Within CAM-B3LYP+SOC, InAl3PSb3 [R3m] is found to have a theoretical Eg of 3.46 eV.